Within HSE06 hybrid DFT, BaLi2SiO4 in I-42m is found to have a calculated smallest valence-to-conduction band gap at the same k-point of 6.512 eV.
Within HSE06 hybrid DFT, Pd2SbTe3 in P-3m1 is found to have a calculated E_gap of 0.00 eV.
Within DD-r²SCANH, TaCsF6 in R-3 (using the TlTaF6 cell parameters) is found to have a calculated E_gap of 12.63 eV.
PtSrO3 in P6322 (using the CaPtO3 cell parameters) was studied in r2SCAN meta-GGA (remark: doubtful), where its me* equals 1.89 m₀.
Pb3Pt3STe5 in Cm was studied in r2SCAN meta-GGA, where its enthalpy of formation equals -0.27 eV atom⁻¹.
Within DFT (PBEsol), Ag2CaS2 in P-3m1 (under an applied pressure of 10 GPa) is found to have a cell volume per atom of 17.8 Å³ per atom.
Within HSE06 hybrid DFT, PdMo3 in Pm-3n (using the Nb3Pd cell parameters) is found to have a DOS within ~0.2 eV of EF of 0.834 states/eV per atom.
Within HSE06 hybrid DFT, PdCaO3 in P63/mmc (under an applied pressure of 8 GPa) is found to have a volume change of -6.578 %.
Within PET-OMat-S (machine-learned potential), Ag2Pd3Sb in Cmmm is found to have a cell volume per atom of 17.1 Å³ per atom.
Within r2SCAN meta-GGA, Mn2CaO5 in Pmmn (uniaxial strain ∥ [001]: +3%, transverse dimensions constant) is found to have a nearest-neighbor distance averaged over all atoms of 1.890 Å, a minimum first-shell distance around O of 1.749 Å and a longest center-to-vertex distance in the O coordination polyhedron of 1.929 Å.
Within r2SCAN meta-GGA, PdRu3Mn8 in P4/mmm (remark: doubtful: it relaxed to a cell whose proportions differ from the given one's by over 8%; without LO-TO splitting) is found to have a highest optical phonon frequency at Γ of 235 1/cm.
Co2NiTi in P4/mmm (under an applied pressure of 7.5 GPa) was studied in rMS-RPBEl, where its DOS within ~0.2 eV of EF equals 0.586 states/eV per atom, its mean Fermi speed equals 2.999 10⁵ m/s, its spin polarization P close to the Fermi level equals -79.23 % and its largest single-site spin moment (m_max) equals 1.152 Bohr magnetons.
Within DFT (PBEsol), AuAlSnSe4 in C2 (C2 order) is found to have an enthalpy of formation of -0.37 eV atom⁻¹.
Within r2SCAN meta-GGA, PdCoFe10 in P-1 is found to have a magnetic moment of 2.47 Bohr magnetons per atom.
ordered Hg0.25Cd0.75S0.75Te0.25 in R3m was studied in SOGGA, where its stiffness matrix element C44 equals 12.18 GPa, its Poisson's ratio (Hill) equals 0.380, its polycrystalline longitudinal sound velocity equals 3.569 km s⁻¹, its transverse acoustic velocity vT in polycrystalline form equals 1.572 km s⁻¹ and its θD from elastic constants equals 176.6 K.
Within DFT (PBEsol), WMn3O6 in R-3 (remark: not the ground state) is found to have a magnetic moment of 1.50 Bohr magnetons per atom.